| formula | space group | case | method | remark | substitution energy [eV] |
|---|---|---|---|---|---|
| tetragonal Ti2NiB2 | P4/mbm, #127 | Pd atom occupying a Ni lattice site (Pd_{Ni}), 1 out of 8 | optB88-vdW | doubtful: it includes the strain energy of another functional's geometry | 0.20 |